{"compound": "single Pt adatom on hydroxylated monoclinic HfO2(-111), with 2.3 terminal OH and 2.3 bridging OH per nm²", "system": "no reaction with the surface", "method": "GGA-PBEsol", "remark": "the same calculation in r2SCAN+rVV10 missed its lab check; the program warned about an electronic state", "binding energy relative to the free atom (positive = bound) [eV]": 4.16}
{"compound": "amorphous indium gallium zinc oxide with an atomic ratio of In:Ga:Zn = 2:1:3", "system": "O atom (of a hydroxyl; neighbours In at 2.20 Å (which has 6 O), In at 2.20 Å (5 O), In at 2.48 Å (4 O); H at 0.967 Å; 0.97 Å from the defect) at interstitial H (charge -1; as a hydroxyl; nearest metals In at 2.5 Å, In at 2.5 Å, Zn at 2.9 Å, In at 2.9 Å and Zn at 3.0 Å)", "method": "LAK ΔSCF on r²SCAN geometries", "remark": "a learned potential made the glass; metals trap two of the electrons, and in HSE06 such forms are almost never as stable as charge +1; includes a lasting rearrangement of the glass; without the cell's charged background, about 0.2 eV higher per unit of positive charge", "XPS chemical shift ΔEb of the O 1s level relative to its mean in the defect-free film [eV]": 1.58}
{"compound": "amorphous oxide of Ga and Zn in the atomic ratio 1:2", "system": "11 O atoms (those within 4 Å of the defect) at an O vacancy (charge 0; the missing O was bonded to 1 Ga and 2 Zn; nearest metals Zn at 1.3 Å, Ga at 1.6 Å, Zn at 2.2 Å, Zn at 3.4 Å and Ga at 3.4 Å)", "method": "r²SCAN", "remark": "not checked against measurements; a learned potential made the glass", "mean O 1s binding energy shift in the initial-state approximation, relative to the same atoms without the defect [eV]": 0.02}
{"compound": "a-Al2O3 functionalized with OH at 7.2 groups/nm²", "system": "Zr atom (in C11H24N3Zr; bonded to 3 N and 5 C, and to O of the surface) of reacted ZrCp(NMe2)3 (turned into C11H24N3Zr (with H from the slab, on O)), surface concentration Γ = 0.45 nm⁻²", "method": "r²SCAN ΔSCF on r²SCAN+rVV10 geometries", "remark": "not checked against measurements; one small patch, and a learned potential made the glass; the surface is metastable, as it has a lower form; other products may be lower; less sure for a transition metal in a compound", "shift in Zr 3d5/2 binding energy from Zr bonded to 3 N and 5 C in gas-phase ZrCp(NMe2)3 [eV]": 0.86, "initial-state part of the Zr 3d5/2 shift (relative to Zr bonded to 3 N and 5 C in gaseous ZrCp(NMe2)3) [eV]": 1.46, "final-state (screening) part of the Zr 3d5/2 shift (relative to Zr bonded to 3 N and 5 C in gaseous ZrCp(NMe2)3) [eV]": -0.60}
{"compound": "amorphous In-Ga oxide (In:Ga = 1:1)", "system": "O atom (bonded to 3 In and 1 Ga; 2.76 Å from the defect) at an O vacancy holding one H (charge +1; as H on metal; the missing O was bonded to 2 In and 2 Ga; nearest metals Ga at 1.6 Å, In at 2.2 Å, In at 2.3 Å, Ga at 2.6 Å and Ga at 3.6 Å)", "method": "HSE06 on r²SCAN geometries", "remark": "such values missed their lab check; a learned potential made the glass", "C_Q(¹⁷O) [MHz]": -1.83}
{"compound": "gaseous SbH2(NH2)", "system": "name: amidodihydridoantimony", "method": "G0W0@ωB97X-D3(BJ)//ωB97X-D3(BJ)", "ionisation energy of occupied level 1, counted from the highest, degenerate levels grouped [eV]": 9.7}
{"compound": "polar orthorhombic (Pca21) HfO2 with Sr on 6.25% of the cation sites and compensating vacancies on 3.12% of the O sites", "system": "-2% biaxial strain relative to the polar phase's (001) plane, lowest-energy orientation for this phase, one Hf30Sr2O62 SQS cell", "method": "GGA-PBEsol", "remark": "not checked against measurements", "pseudocubic lattice parameter, shortest axis [Å]": 4.922, "bpc (apc ≤ bpc ≤ cpc) [Å]": 5.149, "max(apc, bpc, cpc) [Å]": 5.278}
{"compound": "SiO2(101) (α-cristobalite, 4.9 single silanols/nm²)", "system": "band of the C-H stretch of CH bonded to two C and Ir (mixed with the antisymmetric C-H stretch of CH2 bonded to two C; 5 modes per cell) at the reacting site after the step O-H* + Ir(EtCp)(cod) → O-Ir(cod)* + EtCpH (cod = 1,5-cyclooctadiene), 1.6 nm² surface cell", "method": "r²SCAN+rVV10", "remark": "the product may have lower forms", "mean internuclear distance r of the bonds taking part in the stretch [Å]": 1.093, "longitudinal interatomic force constant (Cartesian IFC) of the bond [eV/Å²]": 30.1, "weight of the assigned motion in the band [%]": 62}